First-principles data

Task: estimate the MS-PBEl result for Cs₂H₂Te in C2/c (-1% biaxial strain in the (010) plane).
Answer: E_strain 0.430 meV per atom and mean in-plane stress σ_∥ (positive = tensile) -0.164 GPa